At the MACE-MPA-0 (machine-learned potential) level, a neutral W-on-Se antisite (site 2 of 4) in NbW3Se4Te4 (P3m1) (36-atom cell, from the pure elements) (remark: doubtful: it includes the strain energy of another functional's geometry) shows a formation energy of 4.7 eV.

At the PET-MAD-S 1.6 (machine-learned potential) level, a neutral Ag-on-Cu antisite in Ba4Ag3Cu (Pmm2) (32-atom cell, from the pure elements) shows a formation energy of -0.7 eV.

According to MACE-MPA-0 (machine-learned potential), a neutral Rh-on-Al antisite (8-fold site) in Rh5CuAl4 (P4/mmm) (40-atom cell, from the pure elements) has a formation energy of 3.3 eV.

At the GGA-PBEsol level, a neutral V_As center in La6Sb3As2Te (#12) (36-atom host supercell, chemical potentials taken from the elemental phases) shows a formation energy of 3.7 eV.

According to r²SCAN, a neutral V_Ga center in BaIr2GaSn (#129) (30-atom host supercell, chemical potentials taken from the elemental phases) has a formation energy of 2.3 eV.

At the SevenNet-l3i5 (machine-learned potential) level, a neutral V_N center (site 5 of 7) in Ga6AlN7 (#8) (28-atom host supercell, chemical potentials taken from the elemental phases) shows a formation energy of 4.4 eV.

At the GGA-PBEsol level, a neutral V_La center (site 3 of 3) in La8GeSe7 (#139) (32-atom host supercell, chemical potentials taken from the elemental phases) shows a formation energy of 3.0 eV.

At the PET-OMat-S (machine-learned potential) level, a neutral Ge vacancy in Sr5Ge2Sb (Fmmm) (32-atom cell, from the pure elements) shows a formation energy of 2.1 eV.

At the PET-MAD-S 1.6 (machine-learned potential) level, a neutral N_i center in Pd4In3Al (#146) (32-atom host supercell, chemical potentials taken from the elemental phases) shows a formation energy of 2.0 eV.

According to r²SCAN, a neutral Mo vacancy (site 2 of 3) in Zr2TiMo3N6 (P312) (36-atom cell, from the pure elements) has a formation energy of 2.6 eV.

At the HSE level, a neutral H interstitial in CaTl2Br4 (P-1) (35-atom cell, from the pure elements) (remark: doubtful: it includes the strain energy of another functional's geometry) shows a formation energy of 3.0 eV.

According to HSE, a neutral In_i center in InAl7N8 (#8) (32-atom host supercell, chemical potentials taken from the elemental phases) (remark: doubtful: it includes the strain energy of another functional's geometry) has a formation energy of 12.1 eV.